Calculated properties

crystal  symmetry  system  theory  remark  result
Fe3Pt6NiAg2  C2/m  -  MACE-MPA-0 (machine-learned potential)  -  volume 14.8 Å³ per atom
YTiSi  P4/nmm  (100) surface, 8.1 Å film  DFT-PBE  -  density of states within about 0.2 eV of the Fermi level 0.961 states/eV per atom; spin polarisation near the Fermi level -8.03 %; largest spin moment on one atom 0.550 μB
CaAgAs  P31m  neutral Ca vacancy, 27-atom cell, from the pure elements  LAK  doubtful: it includes the strain energy of another functional's geometry  defect formation energy 3.38 eV
AuAg  P-6m2  (11-20) surface, 5.7 Å film  DFT-PBE  -  computed band gap 0.00 eV
CuPt-ordered Ga0.5Al0.5As  -  (11-20) surface, 6.0 Å film  DFT-PBE  -  computed smallest direct gap 0.442 eV
ordered Hf0.5Ti0.5Ge  Amm2  (010) surface, 7.6 Å film  AM05  -  work function 3.55 eV
Y3Au2  P4/mbm  -  DFT (LDA)  doubtful: it includes the strain energy of another functional's geometry  energy of formation -0.74 eV per atom
3R-MoSSe  R3m  nanosheet, 4 layers  MACE-MPA-0+D3(BJ) (machine-learned potential)  -  cleavage energy 0.58 J/m²
Cs2Pb2Cl3I3  Pmmm  -  DFT-PBEsol  -  mean electron mass 0.17 electron masses
ordered Ge0.75Sn0.25  C2/m  -  DFT-PBEsol  -  density of states within about 0.2 eV of the Fermi level 0.099 states/eV per atom
Al3InC2O2  P3m1  -  DFT-PBE  -  density of states within about 0.4 eV of the Fermi level 0.099 states/eV per atom
NbWS2Se2  Cm  -  PET-OMat-S (machine-learned potential)  doubtful: it includes the strain energy of another functional's geometry  energy of formation -0.80 eV per atom
TaAsBr  R3m  nanosheet, 1 layer  DFT-r2SCAN  doubtful: it includes the strain energy of another functional's geometry  energy of formation -0.43 eV per atom
MoP2  Cmc21  (010) surface, 16.7 Å film  MACE-MPA-0 (machine-learned potential)  -  surface energy 1.28 J/m²
Pt2Mo-type VNi2  -  (010) surface, 8.9 Å film  DFT-PBE  -  mean distance to the nearest neighbour 2.495 Å; distance between the film's outermost nuclei 7.133 Å; shortest distance between two atoms 2.461 Å
ThS  Fm-3m  (110) surface, 4.0 Å film  r²SCAN+SOC  doubtful: it includes the strain energy of another functional's geometry  surface energy 1.33 J/m²
Ti2NbAl3  P-3m1  (10-10) surface, 11.7 Å film  DFT-PBE  doubtful: it includes the strain energy of another functional's geometry  surface energy 1.87 J/m²
spinel Ni2GeO4  -  neutral O vacancy, 28-atom cell  WC  doubtful: the moment doesn't fit the electron count, so bands are partly filled on this k-mesh  net spin moment of the cell 15.88 μB; largest spin moment on one atom 1.564 μB
Li3Mg3Ag2  Amm2  Au substituting for Mg (site 1 of 2), 16.7% Au  DFT (LDA)  -  density of states within about 0.4 eV of the Fermi level 0.364 states/eV per atom
In3GaTe2Se2  C2  (100) surface, 4.1 Å film  DFT-HSE06  -  computed smallest direct gap 2.280 eV
L10 PdAu  P4/mmm  -  DFT-PBE  doubtful: it includes the strain energy of another functional's geometry  energy of mixing from Pd and Au in the Fm-3m structure -81.85 meV/atom
D023 HfAl3  -  Nb replacing Hf, 25% Nb  DFT-PBEsol  -  density of states within about 0.4 eV of the Fermi level 0.324 states/eV per atom
FeB  -  film, in (001) orientation,, about 8 Å thick  revPBE  -  net moment 0.83 μB per atom
MnCoPt3Ni3  P4mm  -  DFT-PBE  -  density of states within about 0.4 eV of the Fermi level 1.153 states/eV per atom; spin polarisation near the Fermi level -39.60 %; largest spin moment on one atom 3.526 μB
L12 MnNi3  -  (111) surface, 4.1 Å film  DFT (LDA)  -  work function 4.80 eV
KNaSb2O6  R3  -  RPBE  -  shear modulus (Hill average) 23.89 GPa; Young's modulus (Hill average) 57.78 GPa; highest zone-centre vibration of the computed cell 600.0 cm⁻¹; energy of mixing from NaSbO3 and KSbO3 in the R-3 structure 10.28 meV/atom; Poisson's ratio (Hill average) 0.209; longitudinal speed of sound in a polycrystal 4.012 km/s
WN  P3m1  neutral H interstitial, 36-atom cell, N-rich  DFT-r2SCAN  -  defect formation energy -0.14 eV
Cd2AsI  R3m  (11-20) surface, 6.7 Å film  PET-OMat-S (machine-learned potential)  -  surface energy 0.16 J/m²
Si6Sn5Ge  P31m  -  DFT-r2SCAN  -  density 4.427 g/cm³; mean distance to the nearest neighbour 2.470 Å; lattice constant a 7.237 Å; lattice constant c 6.904 Å; mean distance from Ge to its 4 nearest neighbours 2.490 Å; mean distance from Sn to its 4 nearest neighbours 2.647 Å
HfZrN2  P3m1  -  optB88-vdW  -  density of states within about 0.4 eV of the Fermi level 0.323 states/eV per atom
Sc2InAlN4  R-3m  (11-20) surface, 7.9 Å film  PBE0  -  ionization potential 4.70 eV
molybdenite (MoS2)  P63/mmc  neutral Mo self-interstitial, 24-atom cell, S-rich  DFT (LDA)  doubtful: it includes the strain energy of another functional's geometry  defect formation energy 5.62 eV